Calculated properties

hexagonal nickel selenide (space group P6_3/mmc, No. 194), biaxially strained by +1% in the (0001) plane / PBE / electronic density of states near the Fermi level (within about 0.2 eV) 0.739 states/eV per atom / E_strained − E_unstrained 1.776 meV atom⁻¹ / average in-plane stress (tensile positive) 1.838 GPa